DFT results

* rhombohedral InGa₆P₅As₂ (R3m), under uniaxial strain of -0.75% in the [112̄0] direction: r2SCAN wavenumber of the lowest-lying optical phonon at the Brillouin zone centre (negative if imaginary) 36.12 cm^-1
* AuCu5Sn2 (I4/mmm): PBEsol wavenumber of the lowest-lying optical phonon at the Brillouin zone centre (negative if imaginary) 26.79 cm^-1, e-ph resistivity at room temperature (I ∥ ab) 8.910 uOhm cm, ρ_c (phonon-limited, 300 K) 9.660 uOhm cm, e-ph coupling constant 0.419, electronic mean free path at room temperature 9.983 nm
* monoclinic HfZrTiS₂Se₄ (Cm): HSE06+D3(BJ) computed bandgap 0.85 eV
* rhombohedral Ni₂PtAg₃Bi₆ (R3̄), biaxially strained by +0.5% in the (0001) plane: r2SCAN (remark: without LO-TO splitting) highest optical phonon frequency at Γ 162 cm^-1
* alpha-B, biaxially strained by -1.2% in the (0001) plane: r2SCAN+D4 wavenumber of the lowest-lying optical phonon at the Brillouin zone centre (negative if imaginary) 493.8 cm^-1, average electronic part of the relative permittivity 9.071, n_avg (long-wavelength limit, mean over directions) 3.012; vs measured: unstrained B (beta-rhombohedral, R-3m): electronic permittivity = 8.4 (polycrystal, short-wavelength side of the 21 um absorption band); unstrained B (phase not stated): refractive index = 3.4
* tetragonal Ga₂AlBSb₄ (I4̄2m): r2SCAN average volume per atom 25.9 Å^3/atom
* cubic CuGaC₄N₄ (P4̄3m), under uniaxial strain of +0.75% in the [111] direction: PBEsol static k value 3.4
* tetragonal Ti₂CuGe (P4/mmm): MACE-MPA-0 (machine-learned potential) heat of formation -0.37 eV atom⁻¹
* AgMn2InTe4 (I-42m), -0.75% biaxial strain in the (001) plane: HSE06 wavenumber of the lowest-lying optical phonon at the Brillouin zone centre (negative if imaginary) 39.01 cm^-1
* rhombohedral NaH₃N₃C₃O₃Cl (R3m), biaxially strained by -0.75% in the (0001) plane: HLE16 computed bandgap 4.69 eV
* monoclinic HfTa₃Rh₄ (Cm): PBEsol longitudinal sound velocity v_l (polycrystalline) 4.576 km s⁻¹, transverse wave speed c_T in a polycrystalline solid 2.095 km s⁻¹, Debye temperature Θ_D from the average sound velocity 279.5 K
* SrCaAuSb (F-43m), +0.75% uniaxial strain along [100]: r2SCAN strain-induced change in total energy 0.239 meV per atom, uniaxial stress (tension positive) 0.360 GPa